Calculated properties

compound; case; theory; remark; result
Cu(dmap) adsorbed on Al/Cu-terminated η2-CuAl(001) (axes b < c < a); dmap: 1-dimethylamino-2-propoxide; rev-vdW-DF2; -; "minimum Cu(ads)-Cu(surf) bond distance 2.42 Å; minimum bond length from adsorbed-species copper to surface aluminum 2.51 Å; minimum bond length from adsorbed-species oxygen to surface aluminum 1.81 Å; longest carbon-carbon bond length in the adsorbate 1.53 Å; Cu-O bond length of the adsorbed species 2.07 Å; C-O bond length of the adsorbed species 1.42 Å"
CuI on Al-terminated theta-phase CuAl2(001) with a preadsorbed copper density of 21.9 × 10¹⁴ atoms/cm²; 1.46 nm² cell; rev-vdW-DF2; "the surface itself rearranges; the layer rearranges into a lower form than its reference; an adsorbed state may be short-lived; it may split as it lands; the layer has a lower arrangement that the search missed; the layer is metastable"; "minimum Cu(ads)-Cu(surf) bond distance 2.42 Å; minimum bond length from adsorbed-species copper to surface aluminum 2.70 Å; minimum bond length from adsorbed-species iodine to surface copper 2.66 Å; Cu-I bond length of the adsorbed species 2.69 Å"